DFT results

compound & symmetry & system & functional & ⟨d$_{NN}$⟩ [Å] & avg. NN distance at the Mo site (14 neighbors) [Å] \\
\hline
Mo$_3$Pd & Pm$\bar{3}$n & keeping the Nb$_3$Pd lattice & r2SCAN meta-GGA & 2.664 & 3.007 \\